Computed values

crystal  symmetry  system  functional  remark  mean radial shift ⟨Δr⟩ of the defect's first neighbours (negative if inward) [angstrom]  maximum displacement of a host atom from its unrelaxed position [angstrom]
monoclinic ZrW$_{2}$MoS$_{8}$  Cm, #8  $\mathrm{V_{W}}^{0}$ center, 24-site supercell  r2SCAN+D3(BJ)  -  0.051  0.460
Sn3As2Se6  P-3  neutral Se vacancy, 33-atom cell  r2SCAN  -  -0.830  0.959
triclinic In$_{2}$Al$_{4}$AsSb$_{5}$  P1, #1  $\mathrm{V_{Al}}^{0}$ center (site 4 of 4), 24-site supercell  r2SCAN  -  -0.291  0.336
rhombohedral Cd$_{6}$HgSeTe$_{6}$  R3m, #160  $\mathrm{V_{Te}}^{0}$ center (site 4 of 6), 42-site supercell  HSE06  -  -0.069  1.891
monoclinic Sc$_{6}$Sb$_{3}$AsSe$_{2}$  C2/m, #12  $\mathrm{Se_{Sc}}^{0}$ center (site 1 of 2), 36-site supercell  r2SCAN  -  0.185  0.462
rhombohedral Al$_{4}$Hf$_{2}$ZrC$_{6}$  R-3m, #166  $\mathrm{Zr_{Hf}}^{0}$ center, 52-site supercell  r2SCAN  -  0.014  0.014
cubic Au$_{4}$In$_{7}$Bi  P-43m, #215  $\mathrm{V_{In}}^{0}$ center (site 3 of 3), 24-site supercell  r2SCAN  -  0.028  0.126
U3Au3Sn4  I-43d  neutral Au-on-Sn antisite, 40-atom cell  PBEsol  not the ground state  0.003  0.029
trigonal La$_{2}$YO$_{3}$  P-3m1, #164  $\mathrm{V_{Y}}^{0}$ center, 24-site supercell  r2SCAN  -  0.252  0.255
orthorhombic Ta$_{6}$RhPt$_{5}$  Immm, #71  $\mathrm{Pt_{Ta}}^{0}$ center (next to 6 Pt, 2 Rh and 4 Ta), 36-site supercell  r2SCAN  -  -0.007  0.045
Ca2LaAlN  P4/mmm  neutral Ca vacancy, 30-atom cell  r2SCAN  -  0.136  0.352
Mg3Zn2Sn  P4/mmm  neutral Zn-on-Sn antisite, 54-atom cell  r2SCAN  -  -0.080  0.101